Computed values

compound, space group, system, theory, remark, VBM depth below vacuum [eV]
monoclinic Bi2Sb4SeTe8, Cm, "nanosheet, 2L", PBEsol+D3, doubtful, 4.8